Computed values

## bare alpha-quartz SiO₂ (0001) with a siloxane (Si–O–Si) bridged termination, C atom (in C3H8N; bonded to 3 H and N) of the adsorbed product of the step Hf(NEtMe)4 → Hf(NEtMe)3* + NEtMe*, coverage 0.70 per nm²
r2SCAN+rVV10 results
remark: the product may have lower forms
shortest bond length C-H: 1.07 Å
longest bond length C-H: 1.09 Å
bond length C-N: 1.50 Å
height above the adsorbate-free surface's top heavy atom: 1.3 Å

## Al₂O₃ (amorphous, 7.2 surface OH per nm²), C atom (in a molecule with no bond to the surface; bonded to 2 H, C and Ru; one of 2 alike) of intact adsorbed tricarbonyl(2,3-dimethylbutadiene)ruthenium, coverage 0.90 per nm²
r2SCAN+rVV10 results
remark: one small patch, and a learned potential made the glass; the surface is metastable, as it has a lower form
shortest bond length C-H: 1.08 Å
longest bond length C-H: 1.09 Å
bond length C-C: 1.44 Å
bond length C-Ru: 2.21 Å
height above the adsorbate-free surface's top heavy atom: 0.8 Å

## pristine (1̄11) facet of m-ZrO₂, C atom (bonded to 2 H, N and C, and to Zr of the surface) of intact adsorbed Zr(NEtMe)4, coverage 0.75 per nm²
r2SCAN+rVV10 results
shortest bond length C-H: 1.10 Å
longest bond length C-H: 1.12 Å
bond length C-N: 1.47 Å
bond length C-C: 1.53 Å
bond length C-Zr (to the surface): 2.91 Å
height above the adsorbate-free surface's top heavy atom: 1.3 Å

## hydroxylated monoclinic HfO₂ (001) facet with 7.6 μ-OH groups per nm², C atom (bonded to 3 H and N; one of 2 alike) of intact adsorbed HNMe2, coverage 0.95 per nm²
r2SCAN+rVV10 results
shortest bond length C-H: 1.09 Å
longest bond length C-H: 1.10 Å
bond length C-N: 1.48 Å
height above the adsorbate-free surface's top heavy atom: 1.6 Å